Simulation summary

r2SCAN+SOC predicts that TiAgAl2 (I-4m2, No. 119) has a density of states N(E) averaged over approximately E_F ± 0.4 eV of 0.747 states/eV per atom. DFT (r2SCAN) predicts that a neutral Ni-on-Ge antisite defect (Ni_{Ge}) (4-fold site) in Ca2Ni4CuGe3 (P-4m2, No. 115) (30-atom supercell) has a density of states N(E) averaged over approximately E_F ± 0.4 eV of 0.623 states/eV per atom. r2SCAN+rVV10+SOC predicts that N on the P site (N_{P}) in Sc2PAs (R-3m, No. 166) (substitution level 1/13) has a density of states N(E) averaged over approximately E_F ± 0.4 eV of 0.129 states/eV per atom. DFT-PBEsol predicts that a neutral Mo-on-Pt antisite in Mo2RhPt (P4/mmm) (32-atom cell) has a density of states N(E) averaged over approximately E_F ± 0.4 eV of 0.730 states/eV per atom. hybrid DFT (HSE06) gives Ta4FeZn (P4/mcc) a density of states N(E) averaged over approximately E_F ± 0.4 eV of 0.731 states/eV per atom. OFR2 predicts that PdPb4 (Ccce, No. 68) has a density of states N(E) averaged over approximately E_F ± 0.4 eV of 0.471 states/eV per atom. DFT (r2SCAN) gives a neutral Pd vacancy (V_{Pd}) (10-fold site) in MgPd5Bi (P4/mmm, No. 123) (28-atom supercell) a density of states N(E) averaged over approximately E_F ± 0.4 eV of 0.437 states/eV per atom. hybrid DFT (HSE06) gives a neutral Ag vacancy (V_{Ag}) (site 3 of 3) in Ag5Al3 (C2/m, No. 12) (24-atom supercell) a density of states N(E) averaged over approximately E_F ± 0.4 eV of 0.223 states/eV per atom. r2SCAN+SOC predicts that Sc3ZrGe2C2 (P3m1, No. 156) has a density of states N(E) averaged over approximately E_F ± 0.4 eV of 0.260 states/eV per atom. SOGGA predicts that Nb2Cr (I4/mmm) has a density of states N(E) averaged over approximately E_F ± 0.4 eV of 1.119 states/eV per atom. optB88-vdW predicts that a neutral Bi vacancy (V_{Bi}) in Sc4BiSb2 (I-42d, No. 122) (28-atom supercell) has a density of states N(E) averaged over approximately E_F ± 0.4 eV of 1.119 states/eV per atom. HSE12 predicts that a neutral As vacancy (V_{As}) in ZrNi5As (P4/mmm, No. 123) (28-atom supercell) has a density of states N(E) averaged over approximately E_F ± 0.4 eV of 0.161 states/eV per atom. DFT (r2SCAN) gives a neutral P vacancy (V_{P}) in Ti5P3 (P63/mcm, No. 193) (32-atom supercell) a density of states N(E) averaged over approximately E_F ± 0.4 eV of 0.794 states/eV per atom. r2SCAN+rVV10 gives Fe2CoAl4 (I4/mmm, No. 139) (remark: doubtful: the average over energy may be far from the value at the Fermi level itself, and can even change the other way) a density of states N(E) averaged over approximately E_F ± 0.4 eV of 0.696 states/eV per atom. MGGAC gives a neutral Mg vacancy (V_{Mg}) (next to 8 Au and 6 Mg) in Mg5Au6Ga (C2/m, No. 12) (24-atom supercell) (remark: doubtful) a density of states N(E) averaged over approximately E_F ± 0.4 eV of 0.302 states/eV per atom. DFT (r2SCAN) predicts that Mg on the In site (Mg_{In}) in PdCu4In (F-43m, No. 216) (substitution level 1/4) has a density of states N(E) averaged over approximately E_F ± 0.4 eV of 0.345 states/eV per atom.